DFT results

Calculations on Ruddlesden-Popper Sr3Ti2O7 ((001) film at -1% biaxial strain, space group I4/mmm, the ideal Ruddlesden-Popper cell's axes a ≤ b) with r²SCAN+rVV10 (remark: this method missed its lab check; r2SCAN+rVV10 missed a lab check of how strain shifts anatase's soft mode) yield a fractional soft-mode contribution to ε$_{ion}$ along a of 0.68 and a b-axis soft-mode contribution normalized to the b-axis ionic dielectric constant of 0.68.